Computed values

Y2AuAs [Cmcm] / r2SCAN (remark: metallic, and in good metals electrons carry most of the heat) / ratio of bulk modulus to shear modulus: 2.79 / longitudinal wave speed c_L: 4.03 km s⁻¹ / shear-wave speed c_s: 1.98 km s⁻¹ / Debye sound velocity v_D: 2.23 km s⁻¹ / θ_D: 228 K / lower limit of lattice thermal conductivity: 0.53 W/mK